TaNbMo2P4 (P3m1) by GGA-PBEsol => electronic density of states near the Fermi level (within about 0.4 eV) 0.396 states/eV per atom